[optB88-vdW//rev-vdW-DF2] the reaction Ru(acac)2(CO)2(g) + 1/3 CH3CH(CH3)OH(g) → Ru(s) + Hacac(g) + 1/3 CH3C(CH3)O(g) + 10/3 CH2CO(g) + 1/3 CO2(g), Hacac: acetylacetone (enol), acac: acetylacetonate (remark: this method missed its lab check, putting depositions too far uphill): E_elec(products) − E_elec(reactants) = 4.90 eV, ΔG at 200 °C with each gas at 1 bar = 1.50 eV, ΔG at 300 °C with each gas at 1 bar = 0.88 eV, ΔG at 400 °C with each gas at 1 bar = 0.26 eV
[optB88-vdW//rev-vdW-DF2] the reaction Mo((CH3)3CN)2Cl2(g) + 2 SiH(CH3)3(g) → Mo(s) + 2 SiCl(CH3)3(g) + 2 CH3C(CH2)CH3(g) + 2 H2(g) + N2(g) (remark: this method missed its lab check, putting depositions too far uphill): E_elec(products) − E_elec(reactants) = 1.00 eV, ΔG at 200 °C with each gas at 1 bar = -2.13 eV, ΔG at 300 °C with each gas at 1 bar = -2.69 eV, ΔG at 400 °C with each gas at 1 bar = -3.25 eV
[optB88-vdW//rev-vdW-DF2] the reaction 1/2 [RhCl(CO)2]2(g) + 1/2 HCOOH(g) → Rh(s) + 1/2 CO2(g) + 2 CO(g) + HCl(g) (remark: this method missed its lab check, putting depositions too far uphill): E_elec(products) − E_elec(reactants) = 1.61 eV, ΔG at 200 °C with each gas at 1 bar = -0.21 eV, ΔG at 300 °C with each gas at 1 bar = -0.55 eV, ΔG at 400 °C with each gas at 1 bar = -0.88 eV